DFT results

When the reaction Mo(PhEt)* + H2 → MoH(PhEt·H)* on hydroxylated monoclinic ZrO2(-111), with 4.5 bridging OH per nm², carrying the product of Mo(PhEt)2 → Mo(PhEt)* + PhEt (supercell area of 1.33 nm²) is calculated with r2SCAN+rVV10 (remark: the path runs on past a lower product; the precursor's own reaction is doubtful), the length of the new H-C bond in the product is 1.09 Å and the length of the new Mo-H bond in the product is 1.86 Å.
When the reaction O-H* + Mo(PhEt)2 → O-Mo(PhEt)(PhEt·H)* (Mo(PhEt)2 = bis(ethylbenzene)molybdenum) on amorphous HfO2 with 6.7 OH per nm² (1.19 nm² cell) is calculated with r2SCAN+rVV10 (remark: one patch of a glass that a learned potential made), the length of the new H-C bond in the product is 1.09 Å and the length of the new Mo-O bond in the product is 2.17 Å.